Calculated properties

DFT-HSE06 gives interstitial Ti in diamond-cubic Ge in Fd-3m (at the measured lattice, charge +1, spin 3/2, about Td symmetry, nucleus: Ge with 4 Ge at 2.45 Å, 6.33 Å from the atom with the most spin, mean of 24 alike) (remark: the isotropic part lacks core polarization) a principal ⁷³Ge hyperfine value (smallest in size) of -0.68 MHz, a principal ⁷³Ge hyperfine value (middle in size) of -0.71 MHz and a principal ⁷³Ge hyperfine value (largest in size) of -0.84 MHz.
DFT-HSE06 predicts that Se on Si's site in zinc-blende SiGe in F-43m (an ordered alloy, charge +1, spin 1/2, about Td symmetry, nucleus: Ge with 4 Si at 2.40 Å, 6.6 Å from the atom with the most spin, mean of 12 alike) (remark: the isotropic part lacks core polarization) has a principal ⁷³Ge hyperfine value (smallest in size) of -2.41 MHz, a principal ⁷³Ge hyperfine value (middle in size) of -2.42 MHz and a principal ⁷³Ge hyperfine value (largest in size) of -2.43 MHz.